Simulation summary

Compound; Symmetry; System; Theory; Remark; Result
PdIr7Si4; I-42m; -; PBEsol+DMFT; -; "largest lasting moment of a d shell in the paramagnet 0.024 μB; largest instantaneous moment of a d shell 0.787 μB; mass enhancement of the quasiparticles 1.002"
AlVO4; P2/c; at a pressure of 3 GPa; PBEsol+DMFT; -; "largest lasting moment of a d shell in the paramagnet 0.000 μB; largest instantaneous moment of a d shell 1.441 μB"
B2 NiMn; Pm-3m; +4.5% uniaxial deformation along [001]; PBEsol+DMFT; -; "largest lasting moment of a d shell in the paramagnet 3.629 μB; largest instantaneous moment of a d shell 3.763 μB"
LiMn3S4F2; P-3m1; -; PBEsol+DMFT; -; "largest lasting moment of a d shell in the paramagnet 4.640 μB; largest instantaneous moment of a d shell 4.678 μB"
ScVN2; R-3m; -; PBEsol+DMFT; -; "largest lasting moment of a d shell in the paramagnet 0.501 μB; largest instantaneous moment of a d shell 1.793 μB; mass enhancement of the quasiparticles 1.606"
NiRhF6; R-3; under biaxial strain of +1.2% in the (0001) plane; PBEsol+DMFT; -; "largest lasting moment of a d shell in the paramagnet 1.892 μB; largest instantaneous moment of a d shell 1.921 μB"
CuAgMnSiTe4; I-4; in the CuAgHgSiTe4 lattice; PBEsol+DMFT; -; "largest lasting moment of a d shell in the paramagnet 4.842 μB; largest instantaneous moment of a d shell 4.859 μB"
L12 NbCo3; Pm-3m; -; PBEsol+DMFT; -; "largest lasting moment of a d shell in the paramagnet 0.229 μB; largest instantaneous moment of a d shell 1.729 μB; mass enhancement of the quasiparticles 1.509"
Mn2IrIn; F-43m; -; PBEsol+DMFT; not the ground state; "largest lasting moment of a d shell in the paramagnet 3.815 μB; largest instantaneous moment of a d shell 3.936 μB"
Ni6InSb; P-6m2; -; PBEsol+DMFT; -; "largest lasting moment of a d shell in the paramagnet 0.105 μB; largest instantaneous moment of a d shell 0.987 μB; mass enhancement of the quasiparticles 1.567"
NaRhGa; P4/nmm; -; PBEsol+DMFT; -; "largest lasting moment of a d shell in the paramagnet 0.015 μB; largest instantaneous moment of a d shell 1.129 μB; mass enhancement of the quasiparticles 1.051"
La2NiC2; I4/mmm; -; PBEsol+DMFT; -; "largest lasting moment of a d shell in the paramagnet 0.104 μB; largest instantaneous moment of a d shell 0.902 μB; mass enhancement of the quasiparticles 1.068"
ScHfIrPd; F-43m; -; PBEsol+DMFT; -; "largest lasting moment of a d shell in the paramagnet 0.031 μB; largest instantaneous moment of a d shell 0.774 μB; mass enhancement of the quasiparticles 1.007"
AlB2-type CrB2; P6/mmm; -; PBEsol+DMFT; -; "largest lasting moment of a d shell in the paramagnet 1.029 μB; largest instantaneous moment of a d shell 2.138 μB; mass enhancement of the quasiparticles 2.518"
HfZrNb2Ge2; I4mm; -; PBEsol+DMFT; -; "largest lasting moment of a d shell in the paramagnet 0.071 μB; largest instantaneous moment of a d shell 1.710 μB; mass enhancement of the quasiparticles 1.050"
L21 FeCo2Ge; -; -; PBEsol+DMFT; -; "largest lasting moment of a d shell in the paramagnet 2.573 μB; largest instantaneous moment of a d shell 2.761 μB"
Ru2NiAl3; P4/mmm; on the lattice of Ru2RhAl3; PBEsol+DMFT; -; "largest lasting moment of a d shell in the paramagnet 0.092 μB; largest instantaneous moment of a d shell 1.383 μB; mass enhancement of the quasiparticles 1.177"
A15 Ti3Ir; Pm-3n; under biaxial strain of +1.2% in the (001) plane; PBEsol+DMFT; -; "largest lasting moment of a d shell in the paramagnet 0.191 μB; largest instantaneous moment of a d shell 1.635 μB; mass enhancement of the quasiparticles 1.184"
YMn2Ge2; I4/mmm; -; PBEsol+DMFT; -; "largest lasting moment of a d shell in the paramagnet 2.203 μB; largest instantaneous moment of a d shell 2.779 μB"
Ba2AgCuS4; C2/m; in the Sr2AgCuS4 lattice; PBEsol+DMFT; -; "largest lasting moment of a d shell in the paramagnet 0.009 μB; largest instantaneous moment of a d shell 0.572 μB"
Mo3S5Te; P31m; -; PBEsol+DMFT; -; "largest lasting moment of a d shell in the paramagnet 0.077 μB; largest instantaneous moment of a d shell 1.727 μB"
CaF2-type NiSi2; -; -; PBEsol+DMFT; -; "largest lasting moment of a d shell in the paramagnet 0.025 μB; largest instantaneous moment of a d shell 0.972 μB; mass enhancement of the quasiparticles 1.060"
VB2; R-3m; +1.6% uniaxial deformation along [0001]; PBEsol+DMFT; -; "largest lasting moment of a d shell in the paramagnet 0.070 μB; largest instantaneous moment of a d shell 1.770 μB; mass enhancement of the quasiparticles 1.182"
MnCo; Pm-3m; -; PBEsol+DMFT; -; "largest lasting moment of a d shell in the paramagnet 3.246 μB; largest instantaneous moment of a d shell 3.475 μB"